We ran optB88-vdW on CuAg<sub>3</sub>Br<sub>2</sub>Cl<sub>6</sub> in Cm, no. 8 (remark: doubtful: it includes the strain energy of another functional's geometry) and found that its excess enthalpy over a mechanical mixture of Pm Ag<sub>2</sub>BrCl<sub>3</sub> and Pm Cu<sub>2</sub>BrCl<sub>3</sub> is -1.032 meV/atom.